Formula & Theory & Remark & Electron barrier [eV] & Hole barrier [eV] \\
\hline
P6$_3$/mmc Zr(10$\bar{1}$0) on top of Ia$\bar{3}$ Sc$_2$O$_3$(100) & r²SCAN+rVV10 with HSE06 band edges & this method failed a lab check: a barrier's change between two metals on one substrate & 1.04 & 4.64 \\